Calculated properties

[LDA] ScAsS [P3m1]: repulsion by spin fluctuations μₛ = 0.12
[LDA] Ti6Si2B [P-62m]: repulsion by spin fluctuations μₛ = 0.17